Simulation summary

| Compound | System | Method | Remark | Result |
|---|---|---|---|---|
| short-circuited capacitor of tetragonal P4mm KNbO3(001) with TiN(001) electrodes | 17 cation planes thick, ending in NbO2, rock-salt TiN strained to fit the film, abrupt single-domain model | RPBE on r2SCAN+rVV10 geometries | the same calculation in HSE06 missed its lab check; the electrode is strained by up to 6.0%; sensitive to the k-mesh; carriers spilled into the film in r2SCAN+rVV10, so barriers and fields reflect a pinned band edge, not the interface | electron barrier (interface that the polarization points away from) -0.36 eV; electron barrier (interface that the polarization points toward) -0.39 eV; hole barrier (interface that the polarization points away from) 2.00 eV; hole barrier (interface that the polarization points toward) 2.03 eV |
| the aqueous cleavage of the Ge-Sn bond of GeF3-SnH3 (a cluster model of GeSn) by OH⁻ | 3 further explicit waters, etchant at 1 mol/L, associative path | ωB97M-V/C-PCM//B3LYP-D4 | this method missed its lab check; the change with temperature is unreliable | log10 of the Eyring rate per bond in s⁻¹ (80 °C, 1 mol/L of etchant) -2.2 |